First-principles data

GGA-PBEsol run on orthorhombic perovskite BaPbO₃, N incorporated on the O sublattice (5-fold site), sublattice concentration 1/18 finished: total spin moment per cell = 1 Bohr magnetons, largest atomic spin magnetic moment = 0.804 Bohr magnetons
r2SCAN+rVV10 run on monoclinic Sb₂AsS₂ in C2/m, no. 12, Ni incorporated on the Sb sublattice (3-fold site), sublattice concentration 1/12 finished: total spin moment per cell = 1.003 Bohr magnetons, largest atomic spin magnetic moment = 0.640 Bohr magnetons
LDA run on tetragonal CaCu₂GeS₄ in I4̄2m, no. 121, P incorporated on the S sublattice, sublattice concentration 1/16 finished: total spin moment per cell = 0.979 Bohr magnetons, largest atomic spin magnetic moment = 0.284 Bohr magnetons
r²SCAN run on orthorhombic MgFeAlO₄ in Imma, no. 74, Cl incorporated on the O sublattice (next to 2 Al, 1 Fe and 1 Mg), sublattice concentration 1/16 (remark: doubtful) finished: total spin moment per cell = 0.092 Bohr magnetons, largest atomic spin magnetic moment = 4.053 Bohr magnetons